Computed values

At the r2SCAN-L level, Ru4CoPt3Al8 (I4/mmm) (remark: doubtful: it includes the strain energy of another functional's geometry) shows an E_form of -0.87 eV per atom.
According to r2SCAN meta-GGA, FeAg₂ZnO₄ (P2/m, No. 10) (parallel spins) has a mean density of states in a window of roughly ±0.4 eV centred on EF of 0.241 states/eV per atom, a DOS spin polarization near EF of 53.59 % and a largest local magnetic moment (spin contribution) of 3.501 μ_B.
At the TASK level, C10H8BrSb3O2 (P21/m) shows an effective mass of electrons of 1.04 m_e.
According to HSE06+D3(BJ), W₄S₆TeSe (Pm, No. 6) has a computed E_gap of 1.10 eV.
At the r2SCAN meta-GGA level, Pd₄In (Imma, No. 74) shows a mean density of states in a window of roughly ±0.2 eV centred on EF of 0.652 states/eV per atom.
At the HSE06 hybrid DFT level, SrLaVO₄ (Cmmm, No. 65) (remark: doubtful: the cells may be in different spin or electronic states, so their differences needn't come from the stated change) shows a computed E_gap of 1.94 eV.
At the SOGGA11 level, Ti₄AuC₂As (P6̄m2, No. 187) (+1.5% strain applied along the [112̄0] axis) shows a mean density of states in a window of roughly ±0.2 eV centred on EF of 0.750 states/eV per atom, an energy relative to the unstrained structure of 1.385 meV/atom and an applied uniaxial stress (σ > 0 for tension) of 2.274 GPa.
At the r2SCAN meta-GGA level, TaRu₂P₂ (P3̄m1, No. 164) shows a mean density of states in a window of roughly ±0.2 eV centred on EF of 0.639 states/eV per atom.
At the MACE-MPA-0 (machine-learned potential) level, Ru2Ni (Cmcm) shows an incompressibility of 273 GPa.
According to PBEsol+DMFT, Fe₂Mn (Cmcm, No. 63) has a computed E_gap of 0.00 eV.
According to PBEsol+DMFT, NbCoNiAl (F-43m) has a largest persistent d-electron local moment in the paramagnet of 0.433 μ_B, a maximum instantaneous local moment of a d shell of 1.717 μ_B and a quasiparticle mass enhancement 1/Z of 1.518.
At the HSE06 hybrid DFT level, KRbCd₂Ir₂Cl₁₂ (C2, No. 5) (+2% axial strain along [100] at fixed cross-section) shows a computed E_gap of 3.81 eV.
According to DFT (PBEsol), CdCo₇O₈ (P3m1, No. 156) (remark: not the ground state) has a computed E_gap of 0.00 eV.
According to HSE06 hybrid DFT, AuPd₄In (Cmmm, No. 65) (remark: doubtful: it relaxed to a cell whose proportions differ from the given one's by over 8%) has an incompressibility of 151 GPa.
According to N12, Mg₂LaTaO₆ (R3̄, No. 148) (+3% axial strain along [112̄0] at fixed cross-section) (remark: doubtful) has a harmonic mean of the directional hole effective masses of 2.991 m_e.
According to r2SCAN+D3(BJ), SnBr₂I₂ (C2/c, No. 15) (at 2 GPa) (remark: doubtful) has a harmonic mean of the directional hole effective masses of 0.727 m_e.
According to AK13, Sc₂SnGeO₅ (P3m1, No. 156) has a harmonic mean of the directional hole effective masses of 0.323 m_e.
At the TASK level, HgZn₅S₅Se (P3m1, No. 156) (-2.4% strain applied along the [0001] axis) shows a computed E_gap of 2.32 eV.
At the r2SCAN50 level, AgCuMgSiS₄ (I4̄, No. 82) shows a computed lowest direct bandgap of 5.498 eV.
At the r2SCAN meta-GGA level, ZrBi (P213) shows a lowest optical phonon frequency at Γ (imaginary shown as negative) of 72.80 cm⁻¹.
At the rVV10 level, C₆H₁₄N₄O₆ (P2₁/c, No. 14) (+4.5% biaxial strain parallel to (100), zero out-of-plane strain) (remark: doubtful) shows a harmonic mean of the directional hole effective masses of 7.501 m_e.
At the rMS-RPBEl level, HfTaNb2W4 (C2/m) shows a mean density of states in a window of roughly ±0.2 eV centred on EF of 0.946 states/eV per atom.
According to PET-OMAD-S+D3(BJ) (machine-learned potential), C₁₄H₂₄Si₂ (C2/m, No. 12) has an E_form of -0.10 eV per atom.
According to Stillinger-Weber (force field), Hg₄S₂SeTe (P3m1, No. 156) has a GH of 17.95 GPa, a VRH-averaged elastic modulus E of 48.52 GPa, a C11 of 76.46 GPa, a C12 of 43.13 GPa, a C13 of 41.06 GPa and a C33 of 88.05 GPa.